DFT results

HSE06+SOC gives the GaAs1−xPx (x = 0.4375)–AlAs1−xPx (x = 0.5625) heterointerface, (110) orientation, at the in-plane lattice constant of Al0.0625Ga0.9375As a conduction band offset ΔEc (positive if lower in GaAs0.5625P0.4375) of -0.209 eV, a valence band offset ΔEv (positive if lower in AlAs0.4375P0.5625) of 0.610 eV, a theoretical energy gap of GaAs0.5625P0.4375 of 1.59 eV and a theoretical energy gap of AlAs0.4375P0.5625 of 1.99 eV. HSE06 predicts that ZnAlAsS [Pmn21] has a theoretical smallest direct gap of 2.59 eV. r2SCAN+rVV10 predicts that Ti5Si3 (10-10) with a Ni3S2 (21-31) overlayer has a work of separation per unit area of 3.42 J/m^2, a shortest nearest-neighbor distance across the interface of 2.23 Å and a work function of Ni3S2 minus that of Ti5Si3 of 1.68 eV. HSE06+SOC predicts that the InP–In0.5Al0.5As0.625P0.375 heterointerface, (001) orientation, at the in-plane lattice constant of InP has a conduction band offset ΔEc (positive if lower in InP) of 0.380 eV, a valence band offset ΔEv (positive if lower in In0.5Al0.5As0.625P0.375) of -0.0862 eV, a theoretical energy gap of InP of 1.38 eV and a theoretical energy gap of In0.5Al0.5As0.625P0.375 of 1.68 eV. HSE06+SOC predicts that the ZnO–Mg0.0625Cd0.0625Zn0.875O heterointerface, (10−10) orientation, at the in-plane lattice constant of ZnO has a conduction band offset ΔEc (positive if lower in ZnO) of -0.0675 eV, a theoretical energy gap of ZnO of 2.47 eV and a theoretical energy gap of Mg0.0625Cd0.0625Zn0.875O of 2.44 eV. r2SCAN+rVV10 with HSE06 band edges predicts that monolayer WSi2N4 on Al(110) (remark: this method failed a lab check: a barrier's change between two contacts, against spectra) has an n-type Schottky barrier of 0.833 eV and a p-type Schottky barrier of 1.86 eV. r2SCAN+rVV10 gives Ti3Se4 (10-10) with a Sr (0001) overlayer, fit 3 a work of separation per unit area of 1.43 J/m^2, a shortest nearest-neighbor distance across the interface of 2.86 Å and a work function of Sr minus that of Ti3Se4 of -1.81 eV. r2SCAN gives InGaP2 (001) covered by NbSi2 an interfacial energy σ of 1.27 J/m^2. HSE06+SOC predicts that ZnSe/Al0.75Ga0.25As on Ge(110) has a valence band offset ΔEv (positive if lower in Al0.75Ga0.25As) of -0.640 eV, a theoretical energy gap of ZnSe of 2.32 eV and a theoretical energy gap of Al0.75Ga0.25As of 1.95 eV. r2SCAN+rVV10 with HSE06 band edges predicts that MgB2 (10-10)/InN (0001)A (remark: this method failed a lab check: a barrier's change between two metals on one substrate) has an n-type Schottky barrier of -0.646 eV and a p-type Schottky barrier of 1.33 eV. r2SCAN+rVV10 predicts that Fm-3m Au(111) on P63/mmc Lu(0001), fit 2 has a work of separation per unit area of 4.01 J/m^2, a shortest nearest-neighbor distance across the interface of 2.73 Å and a work function of Au minus that of Lu of 1.50 eV. r2SCAN+rVV10 with HSE06 band edges gives Nd2S3 (101) on GaAs (110) (remark: 4f levels left out) a valence band offset ΔEv (positive if lower in GaAs) of -0.643 eV and a conduction band offset ΔEc (positive if lower in GaAs) of -0.519 eV.